melt-quenched amorphous (SiO<sub>2</sub>)<sub>0.857</sub>(La<sub>2</sub>O<sub>3</sub>)<sub>0.143</sub> | r²SCAN+rVV10 (remark: a learned potential made the glass; this method failed its lab check; its conductivities tend to be low) | AF thermal conductivity at 600 K: 0.826 W/(m K)
amorphous Si50H40N10 at 1.798 g/cm³ | r²SCAN+rVV10 (remark: a learned potential made the glass; the alloy has partly unmixed; this method failed its lab check; its conductivities tend to be low) | AF thermal conductivity at 100 K: 0.258 W/(m K) | AF thermal conductivity at 150 K: 0.326 W/(m K) | AF thermal conductivity at 200 K: 0.368 W/(m K) | AF thermal conductivity at 250 K: 0.395 W/(m K) | AF thermal conductivity at 400 K: 0.437 W/(m K) | AF thermal conductivity at 500 K: 0.449 W/(m K)